{"formula": "TaV2Si6", "sg": "C222", "case": "neutral Va_Ta, 36-atom cell, chemical potentials of the pure elements", "xc": "DFT-HSE06", "remark": "doubtful: it includes the strain energy of another functional's geometry", "formation energy [eV]": 3.7}
{"formula": "TiWRu3Co3", "sg": "P4mm", "case": "neutral Co vacancy (next to 4 Co, 4 Ru and 4 W), 32-atom cell, from the pure elements", "xc": "DFT-PBEsol", "formation energy [eV]": 2.5}
{"formula": "Sr3Gd4O9", "sg": "R3", "case": "neutral Vac_O (site 1 of 3), 32-atom cell, chemical potentials of the pure elements", "xc": "DFT-HSE06", "remark": "doubtful: it includes the strain energy of another functional's geometry", "formation energy [eV]": 6.2}
{"formula": "La2Ni3Zn5", "sg": "P-4m2", "case": "neutral Ni vacancy (4-fold site), 30-atom cell, from the pure elements", "xc": "PET-OMat-S (machine-learned potential)", "formation energy [eV]": 0.9}
{"formula": "AlB2-type ScZn2", "case": "neutral Vac_Zn, 36-atom cell, Sc-rich growth conditions", "xc": "vdW-DF2", "remark": "doubtful: it includes the strain energy of another functional's geometry", "formation energy [eV]": 0.8}
{"formula": "MgPb2Sn2Se5", "sg": "Imm2", "case": "neutral Sn vacancy (site 2 of 2), 30-atom cell, from the pure elements", "xc": "DFT-PBEsol", "formation energy [eV]": 1.0}
{"formula": "TaTi3C4", "sg": "Cmmm", "case": "neutral Vac_C (next to 1 Ta and 5 Ti), 48-atom cell, chemical potentials of the pure elements", "xc": "MS-PBEl", "remark": "doubtful: it includes the strain energy of another functional's geometry", "formation energy [eV]": 0.8}
{"formula": "Pd4Ag", "sg": "R-3m", "case": "neutral Vac_Pd (next to 3 Ag and 9 Pd), 35-atom cell, Pd-rich growth conditions", "xc": "DFT-r2SCAN", "formation energy [eV]": 1.3}
{"formula": "Ti5Te8", "sg": "C2/m", "case": "neutral Vac_Ti (7-fold site), 26-atom cell, Te-rich growth conditions", "xc": "DFT-PBEsol", "formation energy [eV]": 0.2}
{"formula": "Rb2Cd2OSe2", "sg": "C2/m", "case": "neutral Vac_Cd, 28-atom cell, chemical potentials of the pure elements", "xc": "MACE-MPA-0 (machine-learned potential)", "formation energy [eV]": 2.2}
{"formula": "BaAgBiS3", "sg": "P21/m", "case": "neutral Vac_Ag, 24-atom cell, chemical potentials of the pure elements", "xc": "optB88-vdW", "remark": "doubtful: it includes the strain energy of another functional's geometry", "formation energy [eV]": 0.7}
{"formula": "Cs3PdH5", "sg": "P4/mbm", "case": "neutral Vac_Cs (10-fold site), 36-atom cell, chemical potentials of the pure elements", "xc": "DFT-r2SCAN", "formation energy [eV]": 3.2}
{"formula": "Hf2NbGe", "sg": "P4/mmm", "case": "neutral Ge_Hf, 32-atom cell, chemical potentials of the pure elements", "xc": "AM05", "remark": "doubtful: it includes the strain energy of another functional's geometry", "formation energy [eV]": 0.9}
{"formula": "InGa6P3Sb4", "sg": "Cm", "case": "neutral P_Ga (site 3 of 6), 42-atom cell, chemical potentials of the pure elements", "xc": "optPBE-vdW", "remark": "doubtful: it includes the strain energy of another functional's geometry", "formation energy [eV]": 1.9}
{"formula": "InGaAsSb", "sg": "Pmm2", "case": "neutral In-on-Ga antisite (site 3 of 3), 24-atom cell, from the pure elements", "xc": "DFT-HSE06", "remark": "doubtful: it includes the strain energy of another functional's geometry", "formation energy [eV]": 0.1}
{"formula": "YScGa2N4", "sg": "P2/m", "case": "neutral N-on-Sc antisite, 32-atom cell, from the pure elements", "xc": "DFT-PBEsol", "formation energy [eV]": 6.7}
{"formula": "CsInBr3", "sg": "R-3", "case": "neutral Vac_Br, 30-atom cell, chemical potentials of the pure elements", "xc": "DFT-PBEsol", "formation energy [eV]": 2.1}
{"formula": "TiNb5Mo6", "sg": "Immm", "case": "neutral Vac_Nb (site 2 of 3), 24-atom cell, chemical potentials of the pure elements", "xc": "DFT-r2SCAN", "formation energy [eV]": 4.5}
{"formula": "Ag4BiSb", "sg": "F-43m", "case": "neutral Bi_Sb, 48-atom cell, chemical potentials of the pure elements", "xc": "AM05", "remark": "doubtful: it includes the strain energy of another functional's geometry", "formation energy [eV]": -0.3}
{"formula": "LiF2H", "sg": "R-3m", "case": "neutral Vac_H, 32-atom cell, chemical potentials of the pure elements", "xc": "mBEEF", "remark": "doubtful: it includes the strain energy of another functional's geometry", "formation energy [eV]": 3.8}
{"formula": "CaAg2Ga2", "sg": "P4/nmm", "case": "neutral Vac_Ga (4-fold site), 30-atom cell, chemical potentials of the pure elements", "xc": "DFT-r2SCAN", "formation energy [eV]": 0.9}
{"formula": "Ti2Nb2CN3", "sg": "P4/mmm", "case": "neutral Nb_Ti (next to 6 N), 32-atom cell, chemical potentials of the pure elements", "xc": "DFT-r2SCAN", "formation energy [eV]": 1.6}
{"formula": "Mn2PtNi5", "sg": "Pbam", "case": "neutral Pt-on-Mn antisite, 32-atom cell, from the pure elements", "xc": "DFT-r2SCAN", "formation energy [eV]": 0.9}
{"formula": "Ca2CoPt3Si4", "sg": "P-4m2", "case": "neutral Vac_Si (site 2 of 3), 30-atom cell, chemical potentials of the pure elements", "xc": "DFT-PBEsol", "formation energy [eV]": 1.6}